Simulation summary

Q: What does PBEsol on HSE06 geometries give for a Li–vacancy defect pair (Li_Ga–Va_O) in monoclinic gallium oxide (charge +2, spin 1, on the Ga site with 4 O at a mean 1.84 Å and the O site with 3 Ga at a mean 1.91 Å, about Cs symmetry, nucleus: Ga with 6 O at 1.92 to 2.06 Å, 2.02 Å from the atom with the most spin, mean of 2 alike) (remark: the sign means little, as η is near 1)?
A: The ⁶⁹Ga quadrupole coupling constant is 10.9 MHz.

Task: estimate the r²SCAN on HSE06 geometries result for Ca on Ga's site next to Sc on Ga's site in wurtzite GaN (P63mc) (charge 0, spin 1/2, about C1 symmetry, nucleus: Ga with 4 N at 1.92 to 1.96 Å, 1.96 Å from the atom with the most spin, the lower in isotropic coupling's size of 2 such).
Answer: ⁶⁹Ga quadrupole coupling constant 18.8 MHz and ∫(ρ↑ − ρ↓) dV over the atom's Voronoi cell -0.008 electrons